We ran r2SCAN with spin–orbit coupling on LiFeW2O8 (C2/c) and found that its MCA constant is 0.32 MJ/m³ and its magnetocrystalline anisotropy (MCA) is 0.26 meV per magnetic atom.
We ran r2SCAN with spin–orbit coupling on Ti2Mn3Si (P63/mmc) and found that its MCA constant is 0.042 MJ/m³ and its magnetocrystalline anisotropy (MCA) is 0.0070 meV per magnetic atom.
When V$_{4}$SbSe$_{8}$ (I-4m2) is calculated with r2SCAN with spin–orbit coupling, the MCA constant is 0.064 MJ/m³, the magnetocrystalline anisotropy (MCA) is 0.030 meV per magnetic atom, the magnetocrystalline anisotropy field μ₀H_A is 0.53 T, the hardness parameter κ is 0.94 and the theoretical maximum energy product is 18 kJ/m³.
When SnInFe$_{3}$S$_{2}$ (R-3m) is calculated with r2SCAN with spin–orbit coupling, the MCA constant is 0.035 MJ/m³, the magnetocrystalline anisotropy (MCA) is 0.0086 meV per magnetic atom, the magnetocrystalline anisotropy field μ₀H_A is 0.13 T, the hardness parameter κ is 0.30 and the theoretical maximum energy product is 57 kJ/m³.
When VFeSe$_{2}$ (P-4m2) is calculated with r2SCAN with spin–orbit coupling, the MCA constant is -0.20 MJ/m³ and the magnetocrystalline anisotropy (MCA) is -0.051 meV per magnetic atom.
We ran r2SCAN with spin–orbit coupling on Pt$_{9}$CoHf$_{2}$ (P4/mmm) and found that its MCA constant is 0.51 MJ/m³ and its magnetocrystalline anisotropy (MCA) is 0.60 meV per magnetic atom.
We ran r2SCAN with spin–orbit coupling on YNi9In2 (R-3m) and found that its MCA constant is -0.29 MJ/m³ and its magnetocrystalline anisotropy (MCA) is -0.032 meV per magnetic atom.
We ran r2SCAN with spin–orbit coupling on Sn$_{2}$Mn (Fddd) and found that its MCA constant is 0.50 MJ/m³ and its magnetocrystalline anisotropy (MCA) is 0.20 meV per magnetic atom.